## ZrHfO (P3m1), (11-20) surface, 8.1 Å film
DFT-r2SCAN results
density of states within about 0.2 eV of the Fermi energy: 0.537 states/eV per atom

## UCuSb2 (P4/nmm), (100) surface, 8.6 Å film
DFT-PBEsol results
density of states within about 0.2 eV of the Fermi energy: 2.072 states/eV per atom
spin polarization ratio near the Fermi energy: 75.30 %
maximum site-projected spin moment: 2.175 Bohr magnetons

## AgCl, (001) surface slab, about 8 Å thick, with Rb for the outermost Ag
DFT-PBEsol results
density of states within about 0.2 eV of the Fermi energy: 0.160 states/eV per atom

## ZnNiRh4 (C2/m), (010) surface, 11.8 Å film
DFT (LDA) results
density of states within about 0.2 eV of the Fermi energy: 1.684 states/eV per atom

## CuPd3 (Pm-3m), (311) surface, 11.5 Å film
DFT-r2SCAN results
remark: doubtful
density of states within about 0.2 eV of the Fermi energy: 1.042 states/eV per atom

## Cu2AuMg (I4/mmm), (100) surface, 3.9 Å film
HSEsol+SOC results
density of states within about 0.2 eV of the Fermi energy: 0.371 states/eV per atom

## TiLaGe (P4/nmm), (100) surface, 4.1 Å film
DFT-HSE06 results
density of states within about 0.2 eV of the Fermi energy: 0.429 states/eV per atom
spin polarization ratio near the Fermi energy: -22.36 %
maximum site-projected spin moment: 1.057 Bohr magnetons

## Ir8Mg (I4/mmm)
MVS results
density of states within about 0.2 eV of the Fermi energy: 0.807 states/eV per atom

## SnAg5Au6 (C2/m), (010) surface, 4.4 Å film
DFT-PBEsol results
remark: doubtful
density of states within about 0.2 eV of the Fermi energy: 0.415 states/eV per atom

## Cu4Pt3 (R3m)
DFT-PBEsol results
density of states within about 0.2 eV of the Fermi energy: 0.501 states/eV per atom

## PdAuIn2 (P-3m1), (10-10) surface, 10.9 Å film
r2SCAN+SOC results
density of states within about 0.2 eV of the Fermi energy: 0.450 states/eV per atom

## Rh5V4 (I4/mmm), (100) surface, 8.0 Å film
DFT (LDA) results
density of states within about 0.2 eV of the Fermi energy: 1.329 states/eV per atom

## Au4HfSc (C2/m), (010) surface, 3.5 Å film
DFT-PBEsol results
density of states within about 0.2 eV of the Fermi energy: 0.811 states/eV per atom

## Zn4RuSc2 (P4/nmm), (100) surface, 6.7 Å film
r2SCAN+SOC results
density of states within about 0.2 eV of the Fermi energy: 0.439 states/eV per atom

## VHf2N3 (P-3m1), (10-10) surface, 10.8 Å film
r2SCAN+SOC results
remark: doubtful
density of states within about 0.2 eV of the Fermi energy: 0.429 states/eV per atom

## Ba2N2At (C2/c)
DFT-r2SCAN results
density of states within about 0.2 eV of the Fermi energy: 0.450 states/eV per atom

## La3Pd2CuIn3 (P-62m)
DFT-r2SCAN results
density of states within about 0.2 eV of the Fermi energy: 0.634 states/eV per atom

## ScHfRhZn (P4mm), (110) surface, 9.1 Å film
DFT (LDA) results
density of states within about 0.2 eV of the Fermi energy: 0.650 states/eV per atom

## AlGaNAs (P222_1)
DFT-r2SCAN results
density of states within about 0.2 eV of the Fermi energy: 0.146 states/eV per atom

## Ni5SiSe2 (I4/mmm), sheet, 3 layers
HSEsol results
density of states within about 0.2 eV of the Fermi energy: 0.384 states/eV per atom

## SnPdAuAg (P3m1), (11-20) surface, 6.2 Å film
DFT-PBEsol results
density of states within about 0.2 eV of the Fermi energy: 0.423 states/eV per atom

## PtNiAl2, (110) film, about 8 Å thick, with Ti for the outermost Al
DFT-HSE06 results
remark: doubtful
density of states within about 0.2 eV of the Fermi energy: 0.374 states/eV per atom

## RuB (Immm), (100) surface, 4.3 Å film
DFT-r2SCAN results
density of states within about 0.2 eV of the Fermi energy: 0.584 states/eV per atom

## Zr4AlAs (P4/mcc), (101) surface, 6.3 Å film
DFT-HSE06 results
density of states within about 0.2 eV of the Fermi energy: 0.609 states/eV per atom